{"formula": "Ag substituting for Ni at the Σ3 (111)[1-10] symmetric tilt grain boundary in NiAl with the CsCl structure", "case": "solute concentration at the boundary of 1 atom/0.57 nm²", "xc": "GGA-PBEsol", "remark": "not checked against measurements", "minimum segregation energy over all sites, relative to a substitutional site in bulk NiAl (negative if bound) [eV]": -0.28}